{"formula": "HfN4Nb2Zr", "sg": "No. 187", "case": "neutral missing nitrogen atom (VN) (next to 3 Nb and 3 Zr), 32-site supercell, all Δμ = 0 relative to the elemental phases", "xc": "r2SCAN", "formation enthalpy [eV]": 3.24}
{"formula": "Mo4S4SeTe3", "sg": "No. 8", "case": "neutral tellurium antisite on the sulfur site (TeS) (site 2 of 4), 24-site supercell, all Δμ = 0 relative to the elemental phases", "xc": "LDA", "remark": "doubtful: it includes the strain energy of another functional's geometry", "formation enthalpy [eV]": 1.10}